Calculated properties

amorphous gallium zinc oxide with an atomic Ga:Zn ratio of 1:2, H atom (neighbours Zn at 1.56 Å (which has 2 O); nearest O at 2.84 and 3.00 Å) at an O vacancy with one H 2.6 Å away (charge -1; as H on metal; the missing O was bonded to 4 Zn; the metals nearest to the vacant site are Zn at 1.5 Å, Zn at 1.6 Å, Zn at 1.8 Å, Zn at 2.1 Å and Zn at 3.5 Å); LAK on r2SCAN geometries (remark: such values missed their lab check, which had only other elements; a learned potential made the glass; metals trap two of the electrons, and in HSE06 such forms are almost never as stable as charge +1); quadrupole coupling C_Q of ²H: 0.069 MHz; field-gradient asymmetry η: 0.01